Simulation summary

missing O atom near the interface of amorphous HfO2 with amorphous InGa3Zn2O8, a-InGa3Zn2O8 side, 0.7 Å from interface 2, local coordination 1 Ga + 1 Hf + 1 Zn | TASK (remark: one site in one model; a metastable level in HSE06; the glass itself may hold the carrier; the same calculation in HSE06 missed its lab check) | transition level above valence band of amorphous InGa3Zn2O8 (+1/0): 2.08 eV